DFT results

[HSE06 + spin-orbit coupling] monoclinic GeSiSe3 (space group #12): undoped Seebeck coefficient (best conducting, 900 K) = -258 μV/K, undoped Seebeck coefficient (second, 900 K) = -863 μV/K, undoped Seebeck coefficient (third, 900 K) = -826 μV/K
[DFT-r2SCAN] HfZrO4 (space group I41md): electronic permittivity = 4.91, ionic permittivity = 69.3, refractive index = 2.21, birefringence = 0.120, reflectance below the gap = 0.143, electronic polarisability = 9.07 Å³ per formula unit
[PBEsol + spin-orbit coupling] rhombohedral Hf2V3Ni (space group #166): plasma energy = 3.1 eV, root mean square Fermi speed = 0.24 ×10⁶ m/s, coupling weighted logarithmic mean phonon energy = 18 meV, coupling weighted root mean square phonon energy = 21 meV, lambda times mean square phonon energy = 250 meV², phonon energy below which half of lambda lies = 22 meV
[DFT-r2SCAN] LaCu3S3 (space group P-31m): static permittivity = 15
[DFT-r2SCAN] C2H12N6O8S2Zn (space group I-42d): powder d = 0.67 pm/V, largest d with pump and harmonic polarised alike = 0.92 pm/V, Miller ratio = 0.270 pm/V
[r2SCAN+U] rhombohedral SrMo(BO3)2 (space group #148): nearest neighbours (B–O) = 1.38 Å, nearest neighbours (Mo–O) = 2.04 Å, nearest neighbours (Sr–O) = 2.53 Å
[DFT-r2SCAN] ZnGaAlO4 (space group Imma): highest phonon frequency = 759 cm-1, highest longitudinal phonon frequency at gamma = 759 cm-1, mean phonon frequency = 411 cm-1, Debye temperature of the mean phonon frequency = 788 K, widest phonon gap = 0 cm-1, zero point energy = 76.4 meV/atom
[r2SCAN + spin-orbit coupling] orthorhombic Sc2SeS2 (space group #71): undoped conductivity over relaxation time (a, 900 K) = 0.00082 ×10¹⁸ per Ω m s, undoped conductivity over relaxation time (b, 900 K) = 0.00030 ×10¹⁸ per Ω m s, undoped conductivity over relaxation time (c, 900 K) = 0.00061 ×10¹⁸ per Ω m s